[r²SCAN] W in Im3̄m, ordered alloy with Ag substituting for 1 of 16 W atoms, neutral W15Ag cell of symmetry Pm-3m, in tension along [100], other stresses relaxed: ε_trans along [010] at ε_axial = +15% = -4.9 %, ε_trans along [010] at ε_axial = +16.3% = -5.4 %, ε_trans along [010] at ε_axial = +17.5% = -5.8 %, ε_trans along [010] at ε_axial = +18.1% = -6.1 %, ε_trans along [010] at ε_axial = +18.8% = -6.5 %, ε_trans along [010] at ε_axial = +20% = -7.1 %